Q: What does HSE06 give for CaBi2SnO6 (calcium bismuth tin oxide) (R3)?
A: The computed largest energy gap near the Fermi level is 4.263 eV and the computed electronic gap between occupied and empty levels is 4.263 eV.